Simulation summary

Within r2SCAN+SOC, Nb2Ru(10-10) surface (P-3m1, No. 164) (11.7 Å film) is found to have a near-Fermi-level density of states (DOS, window half-width ≈ 0.2 eV) of 0.811 states/eV per atom. Within optPBE-vdW, V_Zr^{×} in Hf2ZrAl (P4/mmm, No. 123) (32-atom cell, from the pure elements) (remark: doubtful: it includes the strain energy of another functional's geometry) is found to have a formation energy E_f of 2.10 eV. Within r²SCAN, a neutral As-on-Te antisite (site 1 of 2) in TlAsTe2 (R3m) (28-atom cell) is found to have a mean outward NN displacement Δr around the defect of -0.290 Å and a maximum change in position of a host atom of 0.291 Å. Within LDA, ZnMoN2(11-20) surface (P63/mmc, No. 194) (7.2 Å film) is found to have a work function φ of 4.38 eV. Within r2SCAN+rVV10, Va_Ir^{×} in VMnIr2 (P4/mmm, No. 123) (32-atom cell) (remark: doubtful) is found to have a near-Fermi-level density of states (DOS, window half-width ≈ 0.4 eV) of 0.817 states/eV per atom, a DOS spin polarization near E_F of -30.53 %, a total spin moment per cell of 17.38 μB and a maximum local spin moment of 3.365 μB. TiTaNi2Al3Si (Pmm2, No. 25) was studied in PBEsol, where its ΔE_f equals -0.37 eV per atom. YBiO4 (C2/c, No. 15) was studied in r2SCAN+D3(BJ), where its mean atomic volume equals 13.1 A^3/atom. Within r²SCAN, Pd_Pt (site 1 of 2) in NbPt3 (I4/mmm, No. 139) (16.7% Pd) is found to have an a of 3.939 Å, a c lattice constant of 8.020 Å, an average bond length at the dopant site (12 nearest neighbors) of 2.801 Å and a per-atom volume change ΔV/V_0 of -0.507 %. Within r²SCAN, TaNiGe(100) surface (Pnma, No. 62) (12.4 Å film) is found to have a near-Fermi-level density of states (DOS, window half-width ≈ 0.2 eV) of 0.794 states/eV per atom. A (111) film of Ti6In2N (about 10 Å thick (on the ordered crystal's own axes), with Sc for the outermost In) was studied in r²SCAN (remark: doubtful), where its work function φ equals 3.88 eV. Within LDA, LaCoC2(110) surface (Amm2, No. 38) (11.8 Å film) is found to have an EA of 3.26 eV. Ti4Co3(0001) surface (P63/m, No. 176) (8.4 Å film) was studied in PBEsol, where its work function φ equals 4.07 eV. A neutral Ga vacancy (next to 1 N) in Ga5NAs4 (Imm2) (30-atom cell) was studied in r2SCAN+SOC, where its near-Fermi-level density of states (DOS, window half-width ≈ 0.4 eV) equals 0.251 states/eV per atom. Zr_V (site 1 of 2) in InVO4-I (1 in 4) was studied in r2SCAN+rVV10, where its ΔE_sub equals 0.21 eV. Sb2S3 (P-1, No. 2) was studied in r2SCAN+D3(BJ), where its a equals 6.210 Å, its lattice constant b equals 8.821 Å and its c lattice constant equals 10.71 Å. Within r²SCAN, a 2D sheet of CoC4N2H4Cl2 (Cmmm, No. 65) (2 layers) is found to have a net magnetization of 0.23 μB per atom.